Calculated properties

We ran RPBE on r2SCAN+rVV10 geometries on an orthorhombic (Pca2_1) HfO₂(001) ferroelectric capacitor with Mo(110) electrodes at zero bias (8 cation planes (abrupt, single domain), bcc molybdenum strained to the film, P with respect to cubic fluorite, 1/2 O vacancy and 1/2 N addition per outermost cation at the top interface, P pointing toward the top interface) (remark: not checked against measurements) and found that its out-of-plane E-field in the film (negative if depolarizing) is -1.5 MV/cm.

When the Zn-Ta pair (ZnSn–TaSn) in rutile SnO₂ (charge +1, spin 1, about C1 symmetry, nucleus: O with 2 Sn at 2.15 to 2.16 Å and 1 Zn at 2.31 Å, with the most spin) is calculated with PBEsol on HSE06 geometries (remark: not a gapped ground state in this method), the ¹⁷O isotropic hyperfine coupling constant is -10.8 MHz, the anisotropic ¹⁷O hyperfine coupling constant b (A∥ = a + 2b) is -42.5 MHz, the ¹⁷O nuclear quadrupole coupling e²Qq/h is -6.26 MHz and the Voronoi spin population of the atom is 0.603 electrons.

When an ordered alloy formed by replacing 1 out of every 8 Al atoms with C in AlN (#186) (wurtzite-derived Al₇CN₈ supercell, neutral, Cm, under (10-10)[-12-10] shear, other stress components fully relaxed) is calculated with r2SCAN (remark: the cell distorts with no load, and only one orientation of that was followed), the volumetric strain at a shear strain of 1.4% is 0.0 %, the volumetric strain at a shear strain of 3.5% is 0.0 %, the volumetric strain at a shear strain of 7% is -0.1 %, the volumetric strain at a shear strain of 10.5% is -0.2 %, the volumetric strain at a shear strain of 14% is -0.5 % and the volumetric strain at a shear strain of 17.5% is -1.0 %.

We ran RPBE//rev-vdW-DF2 on the reaction Ni(dmap)2* → Ni(CH3N(CH3)CHCH(CH3)O)(dmap)* + H* on Ni/Si-terminated NiSi(111) (dmap: 1-dimethylamino-2-propoxide) (remark: the barrier may be far too high, as the path may not begin at the reactant's lowest pose) and found that its transition-state energy relative to the adsorbed reactant is 2.57 eV and its ETS − E(gas-phase reactant) is -0.16 eV.

We ran r2SCAN on an O atom (bonded to 2 In and 2 Zn; 3.71 Å from the defect) at two interstitial H from a split H2 (charge 0; as one H on metal and a hydroxyl; the metals nearest to either H are In at 1.7 Å, Zn at 2.5 Å, Ga at 2.6 Å, In at 2.6 Å and Ga at 3.0 Å) in a-InGaZnO (In:Ga:Zn = 2:1:1) (remark: such values missed their lab check; a learned potential made the glass; the structure isn't a minimum in HSE06; the sign means little, as η is near 1) and found that its NQCC C_Q for ¹⁷O is 3.50 MHz and its quadrupole asymmetry parameter η is 1.

We ran G0W0@ωB97X-D3(BJ)//ωB97X-D3(BJ) on gaseous Se(NCO)2 (name: bis(isocyanato)selenium) and found that its binding energy of the occupied level numbered 1 from the HOMO, degenerate sets counted once is 9.3 eV, its binding energy of the occupied level numbered 2 from the HOMO, degenerate sets counted once is 11.5 eV, its binding energy of the occupied level numbered 3 from the HOMO, degenerate sets counted once is 11.7 eV, its binding energy of the occupied level numbered 4 from the HOMO, degenerate sets counted once is 12.8 eV, its binding energy of the occupied level numbered 5 from the HOMO, degenerate sets counted once is 13.2 eV and its binding energy of the occupied level numbered 6 from the HOMO, degenerate sets counted once is 15.2 eV.

We ran rev-vdW-DF2 on N(CH3)2 adsorbed on Si-terminated NbSi2(10-12) precovered with 5.9 C per nm² (1.53 nm² cell) (remark: the surface itself rearranges; the layer rearranges into a lower form than its reference; the search may have missed a lower arrangement of the layer; the layer is metastable) and found that its minimum bond length from adsorbed-species nitrogen to surface silicon is 1.74 Å, its longest C-H bond length in the adsorbate is 1.11 Å and its longest C-N bond length in the adsorbate is 1.46 Å.

We ran r2SCAN on O_i near the SiO₂/Si(001) interface at a biaxial strain of ε = −1.5% (depth 0.1 Å in Si (interface 1), bonded to 2 Si in charge state 0 and to 2 Si in charge state -2) (remark: one site in one model; one charge is only metastable; its rebonding leaves an atom further out short of a bond; the same calculation in HSE06 missed its lab check) and found that its 0/-1 CTL with respect to the VBM of Si is 3.24 eV and its -1/-2 CTL with respect to the VBM of Si is 0.67 eV.